Compound; Space group; Method; Result
chalcopyrite manganese germanium diphosphide; -; optB88-vdW; "unit-cell parameter a 5.544 Å; c-axis length 10.591 Å"
monoclinic ZnBa2Si2O7; C2/c; r²SCANh; "unit-cell parameter a 8.423 Å; b 10.731 Å; c-axis length 8.433 Å; angle between the a and c axes 111.06 deg"